{"formula": "Ti3GeO7", "sg": "P2_1/m, #11", "xc": "r2SCAN+U", "mean Bader basin volume (Ti) [Å³]": 6.9, "mean Bader basin volume (Ge) [Å³]": 16.6, "mean Bader basin volume (O) [Å³]": 13.2}
{"formula": "SrRu4Sb12", "sg": "Im-3", "xc": "r2SCAN", "mean Bader basin volume (Sr) [Å³]": 19.7, "mean Bader basin volume (Ru) [Å³]": 19.7, "mean Bader basin volume (Sb) [Å³]": 25.9}
{"formula": "Co7Ge3", "sg": "C2/m, #12", "xc": "r2SCAN", "mean Bader basin volume (Co) [Å³]": 10.9, "mean Bader basin volume (Ge) [Å³]": 13.0}
{"formula": "La3As2Se", "sg": "P-3m1, #164", "xc": "r2SCAN+rVV10", "mean Bader basin volume (La) [Å³]": 23.2, "mean Bader basin volume (As) [Å³]": 35.1, "mean Bader basin volume (Se) [Å³]": 34.4}
{"formula": "La3Pd4P4", "sg": "Immm, #71", "xc": "r2SCAN", "mean Bader basin volume (La) [Å³]": 20.9, "mean Bader basin volume (Pd) [Å³]": 18.9, "mean Bader basin volume (P) [Å³]": 19.3}
{"formula": "Zr2Zn3Al", "sg": "P6_3/mmc, #194", "xc": "r2SCAN", "mean Bader basin volume (Zr) [Å³]": 16.8, "mean Bader basin volume (Zn) [Å³]": 17.7, "mean Bader basin volume (Al) [Å³]": 14.0}
{"formula": "CaLaAgSn", "sg": "F-43m", "xc": "r2SCAN", "mean Bader basin volume (Ca) [Å³]": 15.2, "mean Bader basin volume (La) [Å³]": 25.1, "mean Bader basin volume (Ag) [Å³]": 31.5, "mean Bader basin volume (Sn) [Å³]": 41.0}
{"formula": "La3YSb2", "sg": "Ibam", "xc": "r2SCAN+rVV10", "mean Bader basin volume (La) [Å³]": 27.6, "mean Bader basin volume (Y) [Å³]": 25.0, "mean Bader basin volume (Sb) [Å³]": 42.1}
{"formula": "Ca2MgPt2Ga3", "sg": "Cm, #8", "xc": "r2SCAN", "mean Bader basin volume (Ca) [Å³]": 14.0, "mean Bader basin volume (Mg) [Å³]": 8.0, "mean Bader basin volume (Pt) [Å³]": 30.2, "mean Bader basin volume (Ga) [Å³]": 21.0}
{"formula": "MgTiV(PO4)3", "sg": "Cc, #9", "xc": "r2SCAN+U", "mean Bader basin volume (Mg) [Å³]": 5.2, "mean Bader basin volume (Ti) [Å³]": 6.9, "mean Bader basin volume (V) [Å³]": 7.8, "mean Bader basin volume (P) [Å³]": 2.8, "mean Bader basin volume (O) [Å³]": 15.5}
{"formula": "LaInBi3", "sg": "P2_1/m, #11", "xc": "r2SCAN+rVV10", "mean Bader basin volume (La) [Å³]": 25.1, "mean Bader basin volume (In) [Å³]": 28.4, "mean Bader basin volume (Bi) [Å³]": 35.9}
{"formula": "TaWMoMn", "sg": "F-43m", "xc": "r2SCAN", "mean Bader basin volume (Ta) [Å³]": 14.1, "mean Bader basin volume (W) [Å³]": 17.0, "mean Bader basin volume (Mo) [Å³]": 15.9, "mean Bader basin volume (Mn) [Å³]": 12.8}
{"formula": "C5H3ClN6Pd", "sg": "C2/c, #15", "xc": "r2SCAN+rVV10", "mean Bader basin volume (Pd) [Å³]": 19.1, "mean Bader basin volume (C) [Å³]": 8.5, "mean Bader basin volume (N) [Å³]": 12.1, "mean Bader basin volume (H) [Å³]": 5.8, "mean Bader basin volume (Cl) [Å³]": 30.6}
{"formula": "Fe3Co2Ir4", "sg": "C2/m, #12", "xc": "r2SCAN", "mean Bader basin volume (Fe) [Å³]": 9.8, "mean Bader basin volume (Co) [Å³]": 10.2, "mean Bader basin volume (Ir) [Å³]": 16.7}
{"formula": "SrB2O4", "sg": "Cc", "xc": "r2SCAN", "mean Bader basin volume (Sr) [Å³]": 17.2, "mean Bader basin volume (B) [Å³]": 1.4, "mean Bader basin volume (O) [Å³]": 14.4}
{"formula": "Rb3ThPu2Se6", "sg": "C2/m, #12", "xc": "r2SCAN+rVV10", "mean Bader basin volume (Rb) [Å³]": 28.7, "mean Bader basin volume (Th) [Å³]": 22.5, "mean Bader basin volume (Pu) [Å³]": 23.1, "mean Bader basin volume (Se) [Å³]": 38.7}
{"formula": "NiCu", "sg": "Pnma", "xc": "r2SCAN", "mean Bader basin volume (Ni) [Å³]": 11.1, "mean Bader basin volume (Cu) [Å³]": 10.8}
{"formula": "YHf2Co9", "sg": "R-3m", "xc": "r2SCAN", "mean Bader basin volume (Y) [Å³]": 13.8, "mean Bader basin volume (Hf) [Å³]": 13.8, "mean Bader basin volume (Co) [Å³]": 13.5}
{"formula": "Hf3Pd4Sb4", "sg": "Pm, #6", "xc": "r2SCAN", "mean Bader basin volume (Hf) [Å³]": 15.2, "mean Bader basin volume (Pd) [Å³]": 19.6, "mean Bader basin volume (Sb) [Å³]": 26.0}
{"formula": "Zr3Bi2", "sg": "Pnma, #62", "xc": "r2SCAN+rVV10", "mean Bader basin volume (Zr) [Å³]": 19.1, "mean Bader basin volume (Bi) [Å³]": 33.3}
{"formula": "C17H15ClCuN2O2", "sg": "P-1, #2", "xc": "r2SCAN+rVV10", "mean Bader basin volume (N) [Å³]": 12.7, "mean Bader basin volume (H) [Å³]": 6.5, "mean Bader basin volume (Cu) [Å³]": 10.7, "mean Bader basin volume (C) [Å³]": 9.9, "mean Bader basin volume (O) [Å³]": 15.1, "mean Bader basin volume (Cl) [Å³]": 33.9}
{"formula": "C10H10CaO8S2", "sg": "P-1", "xc": "r2SCAN+rVV10", "mean Bader basin volume (Ca) [Å³]": 11.9, "mean Bader basin volume (H) [Å³]": 4.4, "mean Bader basin volume (C) [Å³]": 11.3, "mean Bader basin volume (O) [Å³]": 18.1, "mean Bader basin volume (S) [Å³]": 5.2}
{"formula": "Rh5Ga2Al", "sg": "Pbam", "xc": "r2SCAN", "mean Bader basin volume (Rh) [Å³]": 16.6, "mean Bader basin volume (Ga) [Å³]": 10.7, "mean Bader basin volume (Al) [Å³]": 4.9}
{"formula": "ZrPtZn2", "sg": "F-43m", "xc": "r2SCAN", "mean Bader basin volume (Zr) [Å³]": 13.3, "mean Bader basin volume (Pt) [Å³]": 23.4, "mean Bader basin volume (Zn) [Å³]": 14.0}